DFT results

According to MS0, Be2SnSiP4 in I-4 (remark: doubtful: it includes the strain energy of another functional's geometry) has a formation energy of -0.38 eV/atom.
According to r²SCAN, VCu3 in Fm-3m has a formation energy of 0.16 eV/atom.
According to r²SCAN, NpGa6 in P4/mmm (remark: doubtful: it includes the strain energy of another functional's geometry) has a formation energy of 0.42 eV/atom.
According to PBEsol, KNaBa2Br6 in R3 has a formation energy of -2.08 eV/atom.
According to vdW-DF-cx, TaWO5 in C2/c (remark: doubtful: it includes the strain energy of another functional's geometry) has a formation energy of -2.53 eV/atom.
At the rVV10 level, C6H6AlIO2 in P-1 shows a formation energy of -0.48 eV/atom.
At the PBEsol level, In2SnGeTe4 in P1 shows a formation energy of -0.22 eV/atom.
According to r²SCAN, AgSnSb in P3m1 has a formation energy of 0.14 eV/atom.
At the LDA level, K2SrNb2O7 in I4/mmm (remark: doubtful: it includes the strain energy of another functional's geometry) shows a formation energy of -2.99 eV/atom.
At the r²SCAN level, RbAlPH in P63mc shows a formation energy of -0.60 eV/atom.
At the optB88-vdW level, AgLi2LaBi2 in P-3m1 shows a formation energy of -0.61 eV/atom.
At the PBEsol level, Hf2TiGe in Cmcm shows a formation energy of -0.35 eV/atom.